Computed values

With hybrid DFT (HSE06), we obtain for Rb2MoF6 [P-3m1, trigonal] a total magnetic moment per atom of 0.22 μB/atom.

With SevenNet-l3i5 (machine-learned potential), we obtain for CsAg3F6 [Cmmm] an enthalpy of formation of -1.50 eV/atom.